Simulation summary

HSE06 on r2SCAN+rVV10 geometries run on 6-layer stack of WS2 in AbA CaC AbA CaC AbA BcB stacking, bottom-up stacking notation, uppercase anions (remark: not checked against measurements) finished: calculated electronic band gap = 1.7 eV
HSE06 on r2SCAN+rVV10 geometries run on monoclinic (P21/c) Hf0.5Zr0.5O2 with Sc on 12.5% of the cation sites and compensating vacancies on 3.12% of the O sites, clamped to the polar phase's (111) plane at +2% biaxial strain, in its own lowest orientation, one quasi-random Hf14Zr14Sc4O62 cell (remark: not checked against measurements) finished: calculated electronic band gap (counting any defect levels) = 5.1 eV
GGA-PBEsol run on Al-substituted Pbca HfO2 (antipolar orthorhombic), Al/(all cations) = 12.5%, compensating O vacancy site fraction = 3.12%, polar-phase (001) in-plane lattice, ε_∥ = +2%, this phase in its lowest-energy epitaxial orientation, single quasirandom Hf28Al4O62 supercell (remark: not checked against measurements) finished: calculated electronic band gap (counting any defect levels) = 3.8 eV
HSE06 on r2SCAN+rVV10 geometries run on ZB Al0.75Sc0.25N containing 8.33% zinc and 8.33% hafnium (cation basis), zero external stress, random alloy modelled by one Al28Sc12Hf4Zn4N48 SQS (remark: this method missed its lab check) finished: calculated electronic band gap (counting any defect levels) = 3.0 eV
r2SCAN+rVV10 run on P42/nmc tetragonal HfO2, Lu on 6.25% of cation sites, compensating O vacancies on 1.56% of O sites, polar-phase (001) in-plane lattice, ε_∥ = -2%, this phase in its lowest-energy epitaxial orientation, single quasirandom Hf30Lu2O63 supercell (remark: not checked against measurements) finished: calculated electronic band gap (counting any defect levels) = 4.7 eV
HSE06 on r2SCAN+rVV10 geometries run on polar orthorhombic Hf0.5Zr0.5O2 (space group Pca2₁), (011)-oriented film at -2% epitaxial strain, biaxial, one Hf16Zr16O64 special quasirandom structure, uniform switching through the t-phase finished: calculated electronic band gap (at the transition state) = 6.0 eV
r2SCAN+rVV10 run on PtSSe stacked AbC AcB on a HfS2 layer, its S side down and Se side up (S-Pt-Se), anion positions in capital letters, lowest plane first, strained to remove the lattice mismatch (remark: not checked against measurements) finished: calculated electronic band gap = 1.2 eV
HSE06 on r2SCAN+rVV10 geometries run on Hf0.25Zr0.75O2:Y (Pca2₁, 12.5% cation-site substitution, 3.12% of O sites vacant for charge balance), zero external stress, random alloy modelled by one Zr21Hf7Y4O62 SQS (remark: not checked against measurements; a more distorted form of the stress-free polar phase is lower) finished: calculated electronic band gap (counting any defect levels) = 5.2 eV
r²SCAN run on ZrO2:Ga (Pca2₁, 6.25% cation-site substitution, 1.56% of O sites vacant for charge balance), polar-phase (001) in-plane lattice, ε_∥ = 0%, this phase in its lowest-energy epitaxial orientation, single quasirandom Zr30Ga2O63 supercell (remark: not checked against measurements) finished: calculated electronic band gap (counting any defect levels) = 4.0 eV
r2SCAN+rVV10 run on zinc blende AlN with Ga on 12.5% of the cation sites and Y on 12.5% of the cation sites, stress-free, one quasi-random Al36Ga6Y6N48 cell (remark: the same calculation in HSE06 missed its lab check) finished: calculated electronic band gap (counting any defect levels) = 3.4 eV
HSE06 on r2SCAN+rVV10 geometries run on wurtzite-structure AlN containing 8.33 at.% magnesium and 8.33 at.% tin relative to total cations, σ = 0, Al40Mg4Sn4N48 SQS (one configuration), lowest path found for P reversal of 48 f.u., no constraint on the path finished: calculated electronic band gap (at the transition state) = 3.4 eV
HSE06 on r2SCAN+rVV10 geometries run on Be-Sn co-doped h-BN-like AlN (25% Be, 25% Sn of cation sites), constrained to be planar, zero external stress, random alloy modelled by one Al24Be12Sn12N48 SQS (remark: this method missed its lab check) finished: calculated electronic band gap (counting any defect levels) = 1.6 eV
HSE06 on r2SCAN+rVV10 geometries run on HfO2 (polar orthorhombic, No. 29) doped with Y and W on 12.5% and 6.25% of the cation sites respectively, zero external stress, single Hf26Y4W2O64 SQS cell, concerted ferroelectric switching by O migration across the cation layers via Pbcm finished: calculated electronic band gap (at the transition state) = 3.5 eV
HSE06 on r2SCAN+rVV10 geometries run on Gd-doped m-HfO2 (P21/c), 6.25 cat% Gd, with 1.56% compensating O vacancies, polar-phase (111) in-plane lattice, ε_∥ = +1%, this phase in its lowest-energy epitaxial orientation, single quasirandom Hf30Gd2O63 supercell (remark: not checked against measurements; the monoclinic phase is strongly distorted; 4f levels left out) finished: calculated electronic band gap (counting any defect levels) = 5.6 eV
r²SCAN run on rock salt AlN with Be on 4.17% of the cation sites and Zr on 4.17% of the cation sites, stress-free, one quasi-random Al44Be2Zr2N48 cell (remark: the same calculation in HSE06 missed its lab check) finished: calculated electronic band gap (counting any defect levels) = 3.2 eV
HSE06 on r2SCAN+rVV10 geometries run on layered hexagonal (held flat) AlN with Y on 8.33% of the cation sites, clamped to the wurtzite phase's (0001) plane at -3% biaxial strain, one quasi-random Al44Y4N48 cell (remark: this method missed its lab check) finished: calculated electronic band gap (counting any defect levels) = 3.4 eV
HSE06 on r2SCAN+rVV10 geometries run on wurtzite-structure GaN containing 8.33 at.% calcium and 8.33 at.% hafnium relative to total cations, (0001) film with ε_xx = ε_yy = +2% in the film plane, one Ga40Ca4Hf4N48 SQS supercell, all dipoles reversed together via the layered hexagonal structure finished: calculated electronic band gap (at the transition state) = 2.5 eV
r2SCAN+rVV10 run on Ce-alloyed polar Pca2₁ Hf0.5Zr0.5O2 with Ce on 12.5% of cation sites, polar-phase (001) in-plane lattice, ε_∥ = -2%, this phase in its lowest-energy epitaxial orientation, single quasirandom Hf14Zr14Ce4O64 supercell (remark: not checked against measurements) finished: calculated electronic band gap (counting any defect levels) = 2.3 eV
DFT-LDA run on GaN in the flat-layer P6_3/mmc-type hexagonal structure (planarity imposed), 16.7% of cation sites occupied by In, +1% biaxial strain relative to the wurtzite phase's (0001) plane, one Ga40In8N48 SQS cell (remark: the same calculation in HSE06 missed its lab check) finished: calculated electronic band gap (counting any defect levels) = 1.6 eV
HSE06 on r2SCAN+rVV10 geometries run on wurtzite Zn0.67Mg0.33O with 4.17% Sr on the cation sublattice, σ = 0, Zn30Mg16Sr2O48 SQS (one configuration), lowest path found for P reversal of 48 f.u., no constraint on the path finished: calculated electronic band gap (at the transition state) = 3.4 eV
GGA-PBEsol run on polar orthorhombic (Pca21) HfO2 with Sc on 6.25% of the cation sites and compensating vacancies on 1.56% of the O sites, clamped to the polar phase's (111) plane at +3% biaxial strain, in its own lowest orientation, one quasi-random Hf30Sc2O63 cell (remark: not checked against measurements) finished: calculated electronic band gap (counting any defect levels) = 3.7 eV
HSE06 on r2SCAN+rVV10 geometries run on wurtzite AlN with Mg on 12.5% of the cation sites and Ge on 12.5% of the cation sites, stress-free, one quasi-random Al36Mg6Ge6N48 cell (remark: this method missed its lab check) finished: calculated electronic band gap (counting any defect levels) = 3.7 eV
HSE06 on r2SCAN+rVV10 geometries run on 6-layer stack of BN in Ab Bc Ab Ca Ab Bc stacking, bottom-up stacking notation, uppercase anions (remark: not checked against measurements) finished: calculated electronic band gap = 5.5 eV
r²SCAN run on ZB Al0.67Sc0.33N containing 2.08% zinc and 2.08% titanium (cation basis), zero external stress, random alloy modelled by one Al30Sc16TiZnN48 SQS (remark: the same calculation in HSE06 missed its lab check) finished: calculated electronic band gap (counting any defect levels) = 2.8 eV